Simulation summary

With a search for hops corrected in HSE06 (with a learned potential, which alone relaxed some or all structures), we obtain for AgTaWO6 in R3 (ion: O, by: vacancy, directions: 3) (remark: here with no correction for the supercell's size) an activation energy for oxygen migration in all three dimensions by the vacancy mechanism, calculated with HSE06 of 0.51 eV.